| Formula | Symmetry | System | Method | Remark | Result | experimental value |
|---|---|---|---|---|---|---|
| NbRu2IrO8 | Imm2 | at 2.5 GPa | DFT-r2SCAN | - | unit-cell parameter a 6.433 Å; length of lattice vector b 6.551 Å; unit cell dimension c 6.138 Å; ρ_calc 7.900 g cm⁻³; mean nearest-neighbor separation 1.963 Å; shortest Ir–neighbor distance in the first coordination shell 1.971 Å | - |
| SiSn | P63/mmc | - | MACE-MPA-0 (machine-learned potential) | - | ΔE (vs. P-3m1 phase) 254.2 meV/atom | - |
| rhombohedral Li2NbBiO6 | R-3 | - | DFT-PBE | - | electron effective mass m* 0.74 mₑ | - |
| MgTiO3 | I4/mcm | - | DFT-PBEsol | - | ρ_calc 3.862 g cm⁻³; mean nearest-neighbor separation 1.982 Å; unit-cell parameter a 5.250 Å; unit cell dimension c 7.499 Å; Ti-site bond length averaged over the 6 nearest neighbours 1.928 Å | MgTiO3 (geikielite, ilmenite type, R-3): density = 3.896 g/cm³ (299 K, X-ray diffraction) |
| tetragonal Ba2TiNbO6 | P4/mmm | - | PET-OMat-S (machine-learned potential) | without LO-TO splitting | highest optical phonon frequency at Γ 541 cm⁻¹ | - |
| LaSc2In2N5 | R3m | - | PET-OMAD-S+D3(BJ) (machine-learned potential) | - | volume per atom 12.6 A^3/atom | - |
| rock-salt MoN | Fm-3m | on the lattice of TiN | DFT-PBEsol | - | near-Fermi-level density of states (DOS, window half-width ≈ 0.2 eV) 0.723 states/eV per atom; mean Fermi speed 6.894 10⁵ m/s | - |
| hexagonal WO3 | P6/mmm | - | DFT-PBE | - | ΔE (vs. P21/c phase) 30.23 meV/atom | - |